Calculated properties

r2SCAN with spin–orbit coupling gives B2 AuLu in Pm-3m (geometry optimized at the r²SCAN level) a specific Sharvin conductance, (001) plane of 0.591 ×10¹⁵ S/m², a specific Sharvin conductance, (110) plane of 0.668 ×10¹⁵ S/m² and a specific Sharvin conductance, (111) plane of 0.715 ×10¹⁵ S/m². r²SCAN predicts that AlTi<sub>2</sub>N in P6<sub>3</sub>/mmc (geometry optimized at the r²SCAN level) has a specific Sharvin conductance, (0001) plane of 0.477 ×10¹⁵ S/m², a specific Sharvin conductance, (10-10) plane of 0.525 ×10¹⁵ S/m², a specific Sharvin conductance, (11-20) plane of 0.526 ×10¹⁵ S/m² and a specific Sharvin conductance, (10-11) plane of 0.538 ×10¹⁵ S/m². LAK predicts that OsLu<sub>3</sub> in Pnma (r²SCAN geometry, c < a < b setting) has a specific Sharvin conductance, (001) plane of 0.211 ×10¹⁵ S/m², a specific Sharvin conductance, (100) plane of 0.193 ×10¹⁵ S/m², a specific Sharvin conductance, (010) plane of 0.253 ×10¹⁵ S/m², a specific Sharvin conductance, (110) plane of 0.216 ×10¹⁵ S/m², a specific Sharvin conductance, (101) plane of 0.208 ×10¹⁵ S/m² and a specific Sharvin conductance, (011) plane of 0.221 ×10¹⁵ S/m². LAK predicts that ZnNiSb in F-43m (geometry optimized at the r²SCAN level) has a specific Sharvin conductance, (001) plane of 0.748 ×10¹⁵ S/m², a specific Sharvin conductance, (110) plane of 0.737 ×10¹⁵ S/m² and a specific Sharvin conductance, (111) plane of 0.784 ×10¹⁵ S/m².